Calculated properties

compound & symmetry & case & functional & remark & result \\
\hline
Bi2HgZr4N3 & No. 164 & - & DFT-r2SCAN & with spin-orbit coupling & formation energy with respect to competing phases 63 meV per atom \\
caesium bismuthide & No. 221 & - & DFT-HSE06 & - & V/N 114.6 Å³/atom \\
Si3As & P-3m1 & - & DFT-HSE06 & - & calculated min. direct gap 1.61 eV; calculated electronic band gap E_g with SOC included 0.88 eV \\
Bi6Cu2ThO8I2Cl6 & No. 139 & - & HSE06+D3 & - & magnetic moment per atom 0.00 μ_B/atom \\
SnGe2 & Imma & - & DFT-r2SCAN & - & calculated bandgap energy 0.00 eV \\
Mg3Zn16AlO(OH)20F19 & No. 1 & (0 1 1) slab & DFT-r2SCAN & - & surface energy per unit area 0.70 J/m2 \\
In5Al7N7 & No. 8 & - & DFT-r2SCAN & - & ΔH_f -1.16 eV/atom \\
cubic spinel zinc gallium oxide & - & - & HSEsol & - & V/N 10.1 Å³/atom \\
Al2SiTe & No. 122 & (1 1 0) slab & r²SCAN+rVV10 & - & surface energy per unit area 0.84 J/m2 \\
AgMg3GaTe5 & No. 20 & - & r²SCAN+rVV10 & - & mass density 4.60 g/cm³; formation energy with respect to competing phases 15 meV per atom; E_coh per atom 3.14 eV/atom \\
Sr2LaV2O7 & No. 12 & - & DFT-r2SCAN & - & V/N 12.6 Å³/atom \\
NaLaSe2 & No. 12 & - & DFT-r2SCAN & - & ΔH_f -1.99 eV/atom \\
Y2Mn3Te3O18 & No. 167 & neutral oxygen vacancy, at the O-rich extreme & r²SCAN+rVV10 & - & E_f 2.58 eV \\
KSrRh4As4 & No. 65 & - & DFT-r2SCAN & - & modulus of rigidity 35 GPa; Young's modulus (Y) 90 GPa \\
Ni2CuIn6 & No. 140 & - & DFT-r2SCAN & - & modulus of rigidity 24 GPa; Young's modulus (Y) 65 GPa \\
Sr2Ag(BO3)2 & No. 12 & - & DFT-r2SCAN & - & highest magnetic moment on any atom 0.32 Bohr magnetons; magnetisation μ_0M 0.00 T; energetic preference for ferromagnetism over the lowest-lying alternative ordering -31 meV per magnetic atom \\
BeSiP2 & No. 122 & - & HSE06+D3 & - & calculated min. direct gap 1.74 eV; mass density 2.57 g/cm³; formation energy with respect to competing phases -150 meV per atom \\
LiZn2GaO4 & No. 31 & - & DFT-r2SCAN & - & V/N 11.3 Å³/atom \\
Zr6ZnSb2 & No. 189 & (30-31) slab & DFT-r2SCAN & - & surface energy per unit area 1.80 J/m2 \\
Hf11Au6N6 & No. 63 & - & DFT-r2SCAN & - & compression modulus 199 GPa \\
Ni3P & I-4 & (110) surface, no spin & DFT-r2SCAN & - & surface energy per unit area 1.44 J/m2 \\
Ba2Ag2GeAs & P-6m2 & - & DFT-r2SCAN & - & V/N 28.5 Å³/atom \\
CoIr3 & No. 221 & - & DFT-r2SCAN & - & Wulff-averaged surface energy 2.48 J/m2; equilibrium crystal shape (ECS) flatness 1; elongation of the Wulff shape 1; sphericity (Wulff construction) 0.93; E_form (5 nm NP) 0.314 eV/atom \\
Ca4PtO6 & No. 167 & (11-20) slab & DFT-r2SCAN & - & surface energy per unit area 0.99 J/m2 \\
LiCu3 & No. 221 & - & DFT-r2SCAN & - & calculated bandgap energy 0.00 eV \\
Na2BaLa2Ti4O13 & No. 139 & - & DFT-r2SCAN & - & V/N 12.5 Å³/atom \\
TiSb & P213 & (210) surface & DFT-r2SCAN & - & surface energy per unit area 1.07 J/m2 \\
CdIn10GeTe13Se5 & No. 1 & - & DFT-HSE06 & - & calculated bandgap energy 1.12 eV \\
Al9Si8Te8 & No. 166 & - & DFT-r2SCAN & - & magnetic moment per atom 0.00 μ_B/atom \\
BaB6O10 & No. 198 & - & DFT-r2SCAN & - & magnetic moment per atom 0.00 μ_B/atom \\
Tl2WO6 & No. 14 & - & DFT-r2SCAN & no self-trapped carrier was found & energy gain on self-trapping of an excess electron 0.00 eV \\
Cu3Se2S & No. 194 & - & r²SCAN+rVV10 & - & mass density 5.73 g/cm³; formation energy with respect to competing phases -4 meV per atom; E_coh per atom 3.70 eV/atom; total density of states (TDOS) at E_F 0.30 per eV per atom \\